First-principles data

compound; space group; case; functional; remark; net spin moment of the cell [μB]; largest spin moment on one atom [μB]
TaNbO5; P21/m; N substituting for O (next to 3 Nb), 10% N; DFT (PBEsol); doubtful; 0.458; 0.254